r2SCAN predicts that FeGeOSe (Pca2_1) has an average atomic basin volume of iron from Bader analysis of 12.9 Å3, an average atomic basin volume of germanium from Bader analysis of 20.4 Å3, an average atomic basin volume of oxygen from Bader analysis of 14.4 Å3 and an average atomic basin volume of selenium from Bader analysis of 28.8 Å3. r2SCAN predicts that 14H-SiC (P3m1) has an average atomic basin volume of silicon from Bader analysis of 4.3 Å3 and an average atomic basin volume of carbon from Bader analysis of 16.4 Å3. r²SCAN+U predicts that Ni3PdO6 (R3) has an average atomic basin volume of nickel from Bader analysis of 7.9 Å3, an average atomic basin volume of palladium from Bader analysis of 10.8 Å3 and an average atomic basin volume of oxygen from Bader analysis of 10.4 Å3. r²SCAN+rVV10 predicts that tin(II) sulfide (P3m1) has an average atomic basin volume of tin from Bader analysis of 26.7 Å3 and an average atomic basin volume of sulfur from Bader analysis of 28.6 Å3. r2SCAN gives CaGa2As2 (P2/m) an average atomic basin volume of calcium from Bader analysis of 14.4 Å3, an average atomic basin volume of gallium from Bader analysis of 18.2 Å3 and an average atomic basin volume of arsenic from Bader analysis of 31.7 Å3. r²SCAN+rVV10 gives C8H15NO6 (P1) an average atomic basin volume of carbon from Bader analysis of 7.0 Å3, an average atomic basin volume of hydrogen from Bader analysis of 5.2 Å3, an average atomic basin volume of oxygen from Bader analysis of 16.5 Å3 and an average atomic basin volume of nitrogen from Bader analysis of 12.2 Å3. r2SCAN gives Co3InB (Pm-3m) an average atomic basin volume of cobalt from Bader analysis of 11.6 Å3, an average atomic basin volume of indium from Bader analysis of 15.4 Å3 and an average atomic basin volume of boron from Bader analysis of 7.5 Å3. r2SCAN gives Ta2CoIrSn2 (Pm) an average atomic basin volume of tantalum from Bader analysis of 15.7 Å3, an average atomic basin volume of cobalt from Bader analysis of 15.9 Å3, an average atomic basin volume of iridium from Bader analysis of 24.0 Å3 and an average atomic basin volume of tin from Bader analysis of 20.1 Å3. r²SCAN+U gives Ag3PuI2F6 (C2/m) an average atomic basin volume of silver from Bader analysis of 22.9 Å3, an average atomic basin volume of plutonium from Bader analysis of 14.9 Å3, an average atomic basin volume of iodine from Bader analysis of 40.8 Å3 and an average atomic basin volume of fluorine from Bader analysis of 16.3 Å3. r²SCAN+rVV10 predicts that GaRhO3 (Cmc21) has an average atomic basin volume of gallium from Bader analysis of 8.5 Å3, an average atomic basin volume of rhodium from Bader analysis of 12.0 Å3 and an average atomic basin volume of oxygen from Bader analysis of 11.0 Å3. r2SCAN predicts that Mg8IrPt2 (C2/m) has an average atomic basin volume of magnesium from Bader analysis of 6.7 Å3, an average atomic basin volume of iridium from Bader analysis of 52.9 Å3 and an average atomic basin volume of platinum from Bader analysis of 46.1 Å3. r2SCAN predicts that La3Ni7Au2 (R-3m) has an average atomic basin volume of lanthanum from Bader analysis of 19.9 Å3, an average atomic basin volume of nickel from Bader analysis of 14.2 Å3 and an average atomic basin volume of gold from Bader analysis of 19.4 Å3. r²SCAN+rVV10 gives LaSeCl (Pnma) an average atomic basin volume of lanthanum from Bader analysis of 20.5 Å3, an average atomic basin volume of selenium from Bader analysis of 31.6 Å3 and an average atomic basin volume of chlorine from Bader analysis of 23.1 Å3. r2SCAN predicts that Na2Mg(SeO4)2·2H2O (P-1) has an average atomic basin volume of sodium from Bader analysis of 8.7 Å3, an average atomic basin volume of magnesium from Bader analysis of 4.7 Å3, an average atomic basin volume of hydrogen from Bader analysis of 1.5 Å3, an average atomic basin volume of selenium from Bader analysis of 8.2 Å3 and an average atomic basin volume of oxygen from Bader analysis of 16.1 Å3. r2SCAN predicts that VRh3 (P6_3/mmc) has an average atomic basin volume of vanadium from Bader analysis of 9.1 Å3 and an average atomic basin volume of rhodium from Bader analysis of 14.9 Å3. r2SCAN gives K2SrSn4 (C2/c) an average atomic basin volume of potassium from Bader analysis of 23.3 Å3, an average atomic basin volume of strontium from Bader analysis of 22.7 Å3 and an average atomic basin volume of tin from Bader analysis of 42.6 Å3. r²SCAN+rVV10 predicts that C12H12CdN12 (P-1) has an average atomic basin volume of cadmium from Bader analysis of 14.6 Å3, an average atomic basin volume of carbon from Bader analysis of 8.1 Å3, an average atomic basin volume of nitrogen from Bader analysis of 16.5 Å3 and an average atomic basin volume of hydrogen from Bader analysis of 5.9 Å3. r2SCAN predicts that Sr2CaPd (Cmcm) has an average atomic basin volume of strontium from Bader analysis of 28.9 Å3, an average atomic basin volume of calcium from Bader analysis of 36.2 Å3 and an average atomic basin volume of palladium from Bader analysis of 54.1 Å3. r2SCAN predicts that SrAuGa (P-6m2) has an average atomic basin volume of strontium from Bader analysis of 19.3 Å3, an average atomic basin volume of gold from Bader analysis of 32.1 Å3 and an average atomic basin volume of gallium from Bader analysis of 23.9 Å3. r²SCAN+rVV10 predicts that BiAuS2 (P1) has an average atomic basin volume of bismuth from Bader analysis of 23.3 Å3, an average atomic basin volume of gold from Bader analysis of 24.1 Å3 and an average atomic basin volume of sulfur from Bader analysis of 27.8 Å3. r2SCAN predicts that Ba2SrSbO6 (R-3) has an average atomic basin volume of barium from Bader analysis of 24.3 Å3, an average atomic basin volume of strontium from Bader analysis of 15.5 Å3, an average atomic basin volume of antimony from Bader analysis of 8.8 Å3 and an average atomic basin volume of oxygen from Bader analysis of 15.1 Å3. r²SCAN+U predicts that double perovskite Ca2MnReO6 has an average atomic basin volume of calcium from Bader analysis of 11.4 Å3, an average atomic basin volume of manganese from Bader analysis of 9.3 Å3, an average atomic basin volume of rhenium from Bader analysis of 9.3 Å3 and an average atomic basin volume of oxygen from Bader analysis of 12.9 Å3. r²SCAN+rVV10 predicts that Cs3Ge2Cl7 (I4/mmm) has an average atomic basin volume of cesium from Bader analysis of 37.8 Å3, an average atomic basin volume of germanium from Bader analysis of 15.5 Å3 and an average atomic basin volume of chlorine from Bader analysis of 31.6 Å3. r2SCAN gives ZrTi2Mn9 (C2/m) an average atomic basin volume of zirconium from Bader analysis of 15.6 Å3, an average atomic basin volume of titanium from Bader analysis of 11.8 Å3 and an average atomic basin volume of manganese from Bader analysis of 15.3 Å3.